According to r²SCAN, Er5Au2Bi [I4/mcm] has a reflectivity (450 nm) of 40 %, a reflectivity (550 nm) of 46 %, a reflectivity (633 nm) of 52 % and a reflectivity (650 nm) of 53 %.

According to r²SCAN, cubic HfCo4Ir [F-43m] has a reflectivity (450 nm) of 55 %, a reflectivity (550 nm) of 51 %, a reflectivity (633 nm) of 59 % and a reflectivity (650 nm) of 61 %.

According to r²SCAN, TiCuZn [P-62m] has a reflectivity (450 nm) of 53 %, a reflectivity (550 nm) of 58 %, a reflectivity (633 nm) of 60 % and a reflectivity (650 nm) of 60 %.

At the r²SCAN level, tetragonal Ca3ScGa4 [P4/mmm] shows a reflectivity (450 nm) of 55 %, a reflectivity (550 nm) of 59 %, a reflectivity (633 nm) of 57 % and a reflectivity (650 nm) of 57 %.

At the r²SCAN level, monoclinic Li6Mg3Tl [P21/m] shows a reflectivity (450 nm) of 78 %, a reflectivity (550 nm) of 79 %, a reflectivity (633 nm) of 75 % and a reflectivity (650 nm) of 74 %.

According to r²SCAN, hexagonal La3Pd2AgIn3 [P-62m] has a reflectivity (450 nm) of 47 %, a reflectivity (550 nm) of 57 %, a reflectivity (633 nm) of 56 % and a reflectivity (650 nm) of 55 %.

At the r²SCAN level, cubic CmIr2 [Fd-3m] shows a reflectivity (450 nm) of 63 %, a reflectivity (550 nm) of 64 %, a reflectivity (633 nm) of 68 % and a reflectivity (650 nm) of 67 %.

According to r²SCAN, Mg8RhZn2 [C2/m] has a reflectivity (450 nm) of 74 %, a reflectivity (550 nm) of 72 %, a reflectivity (633 nm) of 72 % and a reflectivity (650 nm) of 72 %.

At the r²SCAN level, Mg2Rh12P7 [P-6] shows a reflectivity (450 nm) of 52 %, a reflectivity (550 nm) of 48 %, a reflectivity (633 nm) of 50 % and a reflectivity (650 nm) of 51 %.

According to r²SCAN, cubic Cu6TiGeS8 [F-43m] has a reflectivity (450 nm) of 36 %, a reflectivity (550 nm) of 28 %, a reflectivity (633 nm) of 29 % and a reflectivity (650 nm) of 30 %.

At the r²SCAN level, orthorhombic YIr2Ga5 [Immm] shows a reflectivity (450 nm) of 51 %, a reflectivity (550 nm) of 55 %, a reflectivity (633 nm) of 52 % and a reflectivity (650 nm) of 52 %.

According to r²SCAN, rhombohedral LaNi2Ge [R-3m] has a reflectivity (450 nm) of 47 %, a reflectivity (550 nm) of 52 %, a reflectivity (633 nm) of 57 % and a reflectivity (650 nm) of 58 %.